Computed values

monoclinic wolframite-type copper tungstate (010), film thickness 11.0 Å | HSEsol (remark: not the ground state; doubtful: it includes the strain energy of another functional's geometry) | surface energy: 1.1 J/m2
Ti3InN [C2/m], (010) surface, 8.3 Å film | r2SCAN+SOC (remark: doubtful: it includes the strain energy of another functional's geometry) | surface energy: 1.7 J/m2
hexagonal Rh3Cu (11-20) [P-6m2, #187], film thickness 8.0 Å | r2SCAN+SOC (remark: doubtful: it includes the strain energy of another functional's geometry) | surface energy: 2.3 J/m2
monoclinic Pd8Al2Sb (100) [C2/m, #12], film thickness 13.2 Å | HSE03 (remark: doubtful: it includes the strain energy of another functional's geometry) | surface energy: 1.5 J/m2
In2GaPSb2 [I-4m2], (100) surface, 6.6 Å film | PET-MAD-S 1.6 (machine-learned potential) | surface energy: 0.6 J/m2
hexagonal Ba3SnN (11-20) [P6_3/mmc, #194], film thickness 7.6 Å | r2SCAN+SOC (remark: doubtful: it includes the strain energy of another functional's geometry) | surface energy: 0.5 J/m2
orthorhombic VWAsP (010) [Pmn2_1, #31], film thickness 5.7 Å | DFT (LDA) (remark: doubtful: it includes the strain energy of another functional's geometry) | surface energy: 2.5 J/m2
monoclinic Rb2SrSn2Se4 (010) [C2/m, #12], film thickness 8.4 Å | PET-MAD-S 1.6 (machine-learned potential) | surface energy: 0.3 J/m2
tetragonal YIr2P2 (100) [P4/nmm, #129], film thickness 6.1 Å | DFT (r2SCAN) | surface energy: 1.4 J/m2
orthorhombic Fe5Ni6Ge (001) [Immm, #71], film thickness 5.2 Å | DFT-PBEsol | surface energy: 2.9 J/m2
tetragonal BaAg2In2 (100) [P4/nmm, #129], film thickness 9.5 Å | r2SCAN+SOC (remark: doubtful: it includes the strain energy of another functional's geometry) | surface energy: 0.7 J/m2
Mg4GaSn5 [P4/mmm], (101) surface, 9.9 Å film | HISS (remark: doubtful: it includes the strain energy of another functional's geometry) | surface energy: 0.5 J/m2